First-principles data

Compound, System, Functional, Remark, Result
a (001) superlattice of rutile TiO2 and GeO2, "5 and 1 cation planes in turn, stress-free, space group C2/m, the ideal rutile cell's axes a ≤ b, single domain at 0 K and fixed strain", LDA, the same calculation in r2SCAN+rVV10 missed its lab check; undoped rutile TiO2 comes out much too soft, mean static permittivity 132; static permittivity normal to the layers 141; static permittivity along a 128; static permittivity along b 128; static permittivity along c 141
rutile-structured TiO2 with Ti-site Zr substitution (6 in 8 f.u.), "one stress-free SQS cell, Cm symmetry, axes of ideal rutile with a ≤ b, monodomain, T = 0 K, fixed strain", r2SCAN+rVV10 with PBEsol's Born charges and ε∞, "this method missed its lab check; the cell is polar, so this may be a frozen ferroelectric's response; undoped rutile TiO2 comes out much too soft", mean static permittivity 46.4; static permittivity along a 47.1; static permittivity along b 47.1; static permittivity along c 44.9
"Pca2₁ ZrO2 with 3.12% Sr on cation sites, compensated by vacancies on 1.56% of O sites", "(111) film, εxx = εyy = +3%, single SQS cell (Zr31SrO63)", PBEsol, not checked against measurements, mean static permittivity (at fixed strain) 35.4; static permittivity normal to the film (at fixed strain) 38.3; mean optical permittivity 5.42; static permittivity along the long axis a (at fixed strain) 25.6; static permittivity along b (at fixed strain) 35.6; static permittivity along the polar axis c (at fixed strain) 44.9
rutile TiO2:Be (1 Be_Ti + 1 Be_i per 8 f.u.), "minimum-energy configuration among those tried, relaxed to σ = 0, SG P1, ideal rutile axes a ≤ b, one domain, 0 K, constant strain", LDA, "the same calculation in r2SCAN+rVV10 missed its lab check; the rutile cell is partly reconstructed; a very soft mode makes the permittivity uncertain along one axis; the cell is polar, so this may be a frozen ferroelectric's response; undoped rutile TiO2 comes out much too soft", mean static permittivity 162; static permittivity along a 189; static permittivity along b 236; static permittivity along c 61.4
"(La,Ce):HfO2, tetragonal P42/nmc, 12.5% La plus 6.25% Ce cation-site substitution with compensating vacancies on 3.12% of O sites", "zero pressure, one Hf26La4Ce2O62 SQS", r²SCAN, "the same calculation in r2SCAN+rVV10 missed its lab check; the tetragonal cell is distorted, and is tetragonal only on average; the cell is held, and may deform if free", mean static permittivity (at fixed strain) 26.6; lowest principal static permittivity (at fixed strain) 23.8; middle principal static permittivity (at fixed strain) 26.9; highest principal static permittivity (at fixed strain) 29.2
perovskite-type LaLuO3, "monodomain Pnma phase, (001) film biaxially strained by 0%, pseudocubic setting with a ≤ b, fixed-strain response at 0 K", LDA, not checked against measurements, mean static permittivity 29.3; static permittivity normal to the film 27.0; static permittivity along a 26.9; static permittivity along b 34.1; static permittivity along c 26.9
"Be-doped m-Hf0.5Zr0.5O2 (P21/c), 3.12 cat% Be, with 1.56% compensating O vacancies", "polar-phase (001) in-plane lattice, ε∥ = -2%, this phase in its lowest-energy epitaxial orientation, single quasirandom Zr16Hf15BeO63 supercell", r2SCAN+rVV10, not checked against measurements, "mean static permittivity (at fixed strain) 17.5; static permittivity normal to the film (at fixed strain, with its long axis along the film's normal and its twofold axis in the film's plane) 15.5; mean optical permittivity 4.71; lowest principal static permittivity (at fixed strain) 15.2; middle principal static permittivity (at fixed strain) 18.5; highest principal static permittivity (at fixed strain) 18.9"
monoclinic (P21/c) ZrO2 with Ge on 9.38% of the cation sites, "stress-free, one quasi-random Zr29Ge3O64 cell", r2SCAN+rVV10, the monoclinic phase is strongly distorted, mean static permittivity (at fixed strain) 19.9; lowest principal static permittivity (at fixed strain) 16.9; middle principal static permittivity (at fixed strain) 20.4; highest principal static permittivity (at fixed strain) 22.4
"Pca2₁ ZrO2 with 6.25% La on cation sites, compensated by vacancies on 1.56% of O sites", "(111) film, εxx = εyy = +1%, single SQS cell (Zr30La2O63)", PBEsol, not checked against measurements, mean static permittivity (at fixed strain) 29.2; static permittivity normal to the film (at fixed strain) 28.7; mean optical permittivity 5.46; static permittivity along the long axis a (at fixed strain) 24.3; static permittivity along b (at fixed strain) 30.9; static permittivity along the polar axis c (at fixed strain) 32.5
anatase TiO2 with 1 Te for Ti in 16 formula units, "stress-free, space group P-4m2, the ideal anatase cell's axes a ≤ b, single domain at 0 K and fixed strain", LDA, "the same calculation in r2SCAN+rVV10 missed its lab check; functionals give different space groups; the gap is narrow, which makes responses unsure", mean static permittivity 53.3; static permittivity along a 64.8; static permittivity along b 64.8; static permittivity along c 30.4
"Pca2₁ HfO2 with 6.25% Bi on cation sites, compensated by vacancies on 1.56% of O sites", "zero pressure, one Hf30Bi2O63 SQS", PBEsol, -, mean static permittivity (at fixed strain) 23.4; static permittivity along the long axis a (at fixed strain) 21.0; static permittivity along b (at fixed strain) 25.0; static permittivity along the polar axis c (at fixed strain) 24.2
"Ca-doped m-Hf0.5Zr0.5O2 (P21/c), 6.25 cat% Ca, with 3.12% compensating O vacancies", "polar-phase (001) in-plane lattice, ε∥ = -2%, this phase in its lowest-energy epitaxial orientation, single quasirandom Hf15Zr15Ca2O62 supercell", PBEsol, not checked against measurements, "mean static permittivity (at fixed strain) 18.1; static permittivity normal to the film (at fixed strain, with its long axis along the film's normal and its twofold axis in the film's plane) 15.7; mean optical permittivity 5.03; lowest principal static permittivity (at fixed strain) 15.4; middle principal static permittivity (at fixed strain) 19.0; highest principal static permittivity (at fixed strain) 19.8"